According to at 0 K, r²SCAN, ordered Mg₀.₂Zn₀.₈O [Cmc2₁] has a largest component of the clamped Pockels tensor of 3.55 pm/V, a constant-strain EO figure of merit n³r in the most favorable direction of 27.8 pm/V and a maximum clamped n³r/ε (ε along the applied field) of 3.16 pm/V. At the r²SCAN level, a (011) slab of PdPbBr₆ [C2/c] shows an ionization potential (IP) of 6.78 eV. At the r²SCAN level, LiHg3 [P63/mmc] shows a total magnetic moment per atom of 0.00 Bohr magnetons per atom. According to r²SCAN, Ni₄La₃Ge₄ [Immm] has a bulk modulus B0 of 103 GPa.